| Formula | Space group | Case | Functional | Calculated maximum bandgap in the neighbourhood of the Fermi energy [eV] | Calculated energy gap between occupied and unoccupied states [eV] |
|---|---|---|---|---|---|
| CClLa2N3 | No. 65 | neutral C self-interstitial (C(i)), 28-atom cell | GW (G₀W₀@PBEsol) | 2.249 | 2.249 |